DFT results

Formula & Symmetry & Method & F_vib(50 K) [meV/atom] & F_vib(100 K) [meV/atom] & F_vib(200 K) [meV/atom] & F_vib(298 K) [meV/atom] & F_vib(600 K) [meV/atom] & F_vib(1000 K) [meV/atom] \\
\hline
ordered FrBr0.75Cl0.25 & Pm-3m, No. 221 & r2SCAN+rVV10 & 6 & -8 & -52 & -109 & -329 & -680 \\
pyrite-type platinum diphosphide & - & r2SCAN & 56 & 55 & 45 & 28 & -64 & -244 \\
Rb2Pb3I8 & C2/m, No. 12 & r2SCAN+rVV10 & 7 & -6 & -50 & -105 & -321 & -668 \\
KAuO & I4/mmm, No. 139 & r2SCAN & 39 & 34 & 13 & -18 & -154 & -391 \\
CuInTeS & Cc, No. 9 & r2SCAN+rVV10 & 27 & 22 & -2 & -36 & -185 & -441 \\
ordered MgTe0.75S0.25 & Pmn2_1, No. 31 & r2SCAN+rVV10 & 33 & 28 & 7 & -24 & -162 & -403 \\
NiCr3(SO4)6 & R3, No. 146 & r2SCAN+U & 96 & 94 & 87 & 74 & 3 & -142 \\
Zr2NiP & P2_1/m, No. 11 & r2SCAN & 37 & 35 & 21 & -4 & -122 & -337 \\
potassium terephthalate & P2_1/c, No. 14 & r2SCAN+rVV10 & 164 & 162 & 155 & 142 & 81 & -41 \\
CsHBrCl & Ima2 & r2SCAN+rVV10 & 52 & 43 & 15 & -23 & -177 & -435 \\
Sr6FeIr2O12 & C2/m, No. 12 & r2SCAN+U & 52 & 50 & 38 & 16 & -88 & -282 \\
silver phosphate & R3c, No. 161 & r2SCAN & 62 & 57 & 38 & 11 & -109 & -321 \\
SrGe7P12 & R-3, No. 148 & r2SCAN & 44 & 41 & 26 & 2 & -112 & -322 \\
Cu2HgSnSeS3 & Cm & r2SCAN & 29 & 24 & 1 & -33 & -178 & -430 \\
MgB9N & R-3m, No. 166 & r2SCAN & 129 & 128 & 126 & 120 & 80 & -20 \\
BiSbS3 & Pnma, No. 62 & r2SCAN+rVV10 & 29 & 24 & 1 & -32 & -177 & -428 \\